Task: estimate the rev-vdW-DF2 result for the band of the in-plane vibration of H bonded to three Ru (2 modes per cell) at the reacting site after the step Me* → CH2* + H* (earlier: Me is adsorbed alone) on bare (0001)-oriented Ru (simulation cell of 1.0 nm²) (remark: not checked against measurements; the product may have lower forms).
Answer: infrared intensity (per cell, field normal to the surface) 0.1 km/mol

Q: What does HSE06 ΔSCF on r2SCAN+rVV10 geometries give for an S atom (bonded to 3 F, and to O of the surface) of intact adsorbed SF4 on hydroxylated monoclinic HfO2(-111), with 2.3 terminal OH and 2.3 bridging OH per nm² (coverage 0.76 per nm²) (remark: its lab check passed, but had no case like this; partly dissociated, with a bond stretched by over 18%; at best metastable, as a reacted form is lower; less sure, as electrons probably drifted into a level that the hole pulls down; functionals disagree widely)?
A: The core-level S 2p3/2 binding energy (from the vacuum level of the adsorbate-free surface, calibrated to one measured line) is 175.81 eV.

Task: estimate the transition-state theory on rev-vdW-DF2 with r2SCAN+rVV10's prefactor result for a single In adatom on bare AlN(10-10) (remark: the same calculation in r2SCAN+rVV10 missed its lab check on barriers).
Answer: rate per path of hopping in the easiest direction (25 °C) 4.3e+10 s⁻¹

Task: estimate the HSE06 on r2SCAN geometries result for an O atom (bonded to 3 In and 1 Zn; 2.51 Å from the defect) at interstitial H (charge -1; as H on metal; nearest metals In at 1.9 Å, In at 2.0 Å, Zn at 2.7 Å, Ga at 2.9 Å and In at 3.4 Å) in amorphous multicomponent oxide with In, Ga and Zn cations in a mole ratio of 3:1:1 (remark: such values missed their lab check; a learned potential made the glass; usually not the lowest form at this charge).
Answer: quadrupole coupling C_Q of ¹⁷O 1.07 MHz

Task: estimate the HSE06 on r2SCAN geometries result for an O atom (bonded to 2 In and 2 Zn; 3.52 Å from the defect) at an O vacancy with one H 2.6 Å away (charge -1; as H on metal; the missing O was bonded to 2 In and 2 Zn; the metals nearest to the vacant site are Zn at 1.6 Å, In at 1.9 Å, In at 2.1 Å, Zn at 2.5 Å and Zn at 3.5 Å) in amorphous multicomponent oxide with In, Ga and Zn cations in a mole ratio of 2:1:1 (remark: such values missed their lab check; a learned potential made the glass; metals trap two of the electrons, and in HSE06 such forms are almost never as stable as charge +1).
Answer: quadrupole coupling C_Q of ¹⁷O -2.78 MHz

Q: What does RPBE give for Mn diffusion along the coincidence interface of Cu(111) with N-terminated wurtzite AlN(000-1) (domain-matched at 13:9 surface unit cells, 13.9° twist, AlN carrying strains of -2.2% and -2.2%) (remark: the same calculation in r2SCAN missed its lab check; an idealized interface; may depend on the cell's width; the cell's two interfaces act on each other across the thin layer)?
A: The energy of the Mn interstitial or interstitialcy above the most stable state of Mn there is 0.39 eV.

Q: What does r²SCAN give for As on O's site in wurtzite ZnO (space group P63mc) (net spin 1 μB at charge 0 and 0 μB at charge -1) (remark: such barriers missed their lab check, and real ones can be far lower)?
A: The classical capture barrier from the configuration-coordinate curves (electron capture at charge 0) is 0.08 eV, the Marcus capture barrier (electron capture at charge 0) is 0.08 eV and the Marcus capture barrier (hole capture at charge -1) is 0.19 eV.

Q: What does r2SCAN+rVV10 give for (Sr, Sn) co-doped layered hexagonal GaN with 4.17% Sr and 4.17% Sn on the cation sites, layers held flat (zero pressure, one Ga44Sr2Sn2N48 SQS) (remark: not checked against measurements)?
A: The lattice constant a is 3.356 Å and the lattice constant c is 4.736 Å.

Q: What does ωB97M-V/SMD//B3LYP-D4 give for the aqueous cleavage of the Sc-N bond of ScCl2(H2O)-NHSc(OH)2(H2O) (a cluster model of ScN) by water (3 further explicit waters, in pure water, hydrolysis) (remark: this method missed its lab check; includes the metal's uptake of water; the metal may hold too few waters; forms with a further bridge, which can be much lower, were left out)?
A: The Gibbs energy of the reactant complex relative to the separated reactants (25 °C) is -108.9 kJ/mol, the Gibbs energy of the transition state relative to the separated reactants (Sc-N breaks and H transfer, 25 °C) is -40.3 kJ/mol and the Gibbs energy of the product complex relative to the separated reactants (25 °C) is -156.4 kJ/mol.

Task: estimate the PBEsol ΔSCF on r2SCAN+rVV10 geometries result for an O atom (bonded to C, and to Si of the surface; accepting an H bond from O) of intact adsorbed butanal on a-Si2N2O terminated by NH2 (1.7 nm⁻²), OH (3.4 nm⁻²) and NH (3.4 nm⁻²) (areal coverage of 0.85 per square nanometer) (remark: its lab check passed, but had no case like this; one small patch, and a learned potential made the glass; the surface is metastable, as it has a lower form).
Answer: core-level O 1s binding energy (from the vacuum level of the adsorbate-free surface, calibrated to one measured line) 536.97 eV and core-level O 1s binding-energy shift (relative to the substrate's own line) 0.63 eV

Task: estimate the PBEsol on HSE06 geometries result for a zirconium substitutional on yttrium complexed with a fluorine substitutional on oxygen in cubic yttria (defect charge +1, S = 1/2, Y position (6 × O, d_avg = 2.28 Å), ~C1 point symmetry).
Answer: net spin on all the F atoms 0.02 electrons, net spin on all the O atoms 0.34 electrons, net spin on all the Y atoms 0.23 electrons and net spin on all the Zr atoms 0.41 electrons

Task: estimate the r²SCAN result for an O atom (bonded to 3 Ga; 2.88 Å from the defect) at an O vacancy (charge 0; the missing O was bonded to 1 Ga and 2 Zn; nearest metals Ga at 1.4 Å, Zn at 1.5 Å, Zn at 1.8 Å, Ga at 3.3 Å and Ga at 3.4 Å) in amorphous Ga-Zn mixed oxide with a molar Ga-to-Zn ratio of 1:1 (remark: not checked against measurements; a learned potential made the glass; with the core hole its sign may differ).
Answer: initial-state O 1s binding-energy shift (relative to its element's mean in the defect-free film) 0.11 eV and initial-state O 1s binding-energy shift (relative to the same atom without the defect) -0.20 eV

Task: estimate the r2SCAN+rVV10 result for Na-Ga codoped zincblende ZnO with 4.17% and 4.17% of the cations replaced, respectively (zero pressure, one Zn44Na2Ga2O48 SQS).
Answer: volume per cation site 23.59 Å³

Q: What does r2SCAN on HSE06 geometries give for carbon on a lattice site complexed with bismuth on a lattice site in silicon-I (charge 0, spin 1/2, about C3v symmetry, nucleus: Si with 4 Si at 2.33 to 2.36 Å, 6.46 Å from the atom with the most spin, mean of 3 alike) (remark: the isotropic part lacks core polarization)?
A: The isotropic ²⁹Si hyperfine coupling a is -2.10 MHz and the axial ²⁹Si hyperfine coupling b (A∥ = a + 2b) is -0.66 MHz.

Q: What does RPBE on r2SCAN geometries give for tin diffusing interstitially in niobium disilicide (space group P6_222) (remark: not checked against measurements)?
A: The migration barrier (along [001]) is 2.13 eV, the migration barrier (in all three dimensions) is 2.46 eV and the solution energy at the highest saddle (against bulk Sn) is 6.60 eV.

Task: estimate the rev-vdW-DF2 result for the reaction AlH2(iPr-amd)* → AlH2* + iPr-amd* on Al/Cu-terminated η2-CuAl(001) (axes b < c < a) (iPr-amd: N,N'-diisopropylacetamidinate) (remark: this method puts whole depositions too far uphill).
Answer: reaction energy (each species adsorbed separately) -0.04 eV